DFT results

crystal & space group & method & mean Cd–neighbor distance (6 nearest neighbors) [angstrom] \\
\hline
Sn₄Cd₂S₃Se₃ & P2/m & PBEsol & 2.794 \\